Simulation summary

formula; symmetry; system; theory; remark; result
In3AlGa2N5As; Cm; -; HSE06; -; DOS near EF (about ±0.4 eV) 0.050 states/eV per atom
ScOCl; Pmmn; sheet, 2 layers; rVV10; -; cleaving energy 0.3 J m-2
Sn2GeS2Se4; -; tin-site bismuth (BiSn) in a sheet, doped with 16.7% bismuth; HSE06; doubtful: a missing or small moment may come from starting with too little spin, or none; calculated E_LUMO − E_HOMO 0.000 eV
YAg2In; -; film, in (110) orientation,, thickness: approx. 10 Å; rev-vdW-DF2; -; DOS near EF (about ±0.2 eV) 0.593 states/eV per atom
V2Se3; P-1; -; r²SCAN; not the ground state; "cell parameter a 6.862 angstrom; unit-cell edge length b 7.208 angstrom; length of lattice vector c 8.694 angstrom; density ρ 5.585 g/cm^3; mean NN distance 2.505 angstrom; minimum atomic pair distance r_min 2.430 angstrom"
VSn2; P6222; -; LDA; -; total magnetic moment per atom 0.0 μ_B/atom
ScZr2Co; -; film, in (100) orientation,, ~9 Å thick, indexed on the ordered crystal's axes; PBEsol; -; calculated band gap 0.0 eV
(100)-oriented ordered GaP0.2As0.8 surface; I-4m2; 7.9 Å thick; HSE12s; -; conduction band minimum below the vacuum level 3.8 eV